Computed values

NdNi4Sn (space group Cmmm) was studied in SevenNet-l3i5 (machine-learned potential), where its E_f equals -0.39 eV/atom. the Fe-Co-Pt compound FeCo2Pt (space group P4/mmm, No. 123) was studied in r2SCAN (remark: doubtful: it includes the strain energy of another functional's geometry), where its E_f equals -0.15 eV/atom. Within r2SCAN, the Pt-Cd-Ag compound PtCd2Ag2 (space group Cm, No. 8) is found to have an E_f of -0.16 eV/atom. K2CaSnO4 (space group P2/m) was studied in PBEsol, where its E_f equals -2.04 eV/atom. Within PBEsol, the Rh-Co-Zn-Al compound RhCoZnAl (space group F-43m, No. 216) is found to have an E_f of -0.52 eV/atom. Within LDA, ordered Zr0.75Ti0.25O2 (space group P-43m, No. 215) is found to have an E_f of -3.82 eV/atom. Within LDA, the Zr-Rh-Ga compound ZrRh2Ga (space group Fm-3m, No. 225) (remark: doubtful: it includes the strain energy of another functional's geometry) is found to have an E_f of -0.87 eV/atom. Within HSE06, Ni2V2O7 (space group C2/c) (remark: not the ground state; doubtful: it includes the strain energy of another functional's geometry) is found to have an E_f of -2.10 eV/atom. Within HSE06, LiCo2Si (space group Fm-3m) (remark: doubtful: it includes the strain energy of another functional's geometry) is found to have an E_f of -0.20 eV/atom. VMnFeZn (space group F-43m) was studied in r2SCAN (remark: doubtful), where its E_f equals -0.10 eV/atom. Sc2PtCu2 (space group I4/mmm) was studied in HSE06, where its E_f equals -0.73 eV/atom. Within PBEsol+D3(BJ), the Cu-Li-Al compound Cu4LiAl (space group C2/m, No. 12) (remark: doubtful: it includes the strain energy of another functional's geometry) is found to have an E_f of -0.12 eV/atom.